[PBE] MnFePdNiPt4 (Amm2): average distance d_avg from Pt to the 12 nearest atoms = 2.734 Å